At the ab initio molecular dynamics (r²SCAN, at a learned potential's melting point) level, MgAu3Al5 (Imm2) (temperature: melting, phases: both) (remark: with its light atoms made heavier) shows a liquid-phase diffusion constant ⟨D⟩ averaged over all atoms at the computed melting point, from DFT-MD of 1.9 10⁻⁵ cm²/s.